Calculated properties

Formula & Space group & Theory & Volume per atom [Å³/atom] \\
\hline
RhCo$_{2}$Pt$_{3}$ & P4/mmm, tetragonal & DFT-PBE & 14.0 \\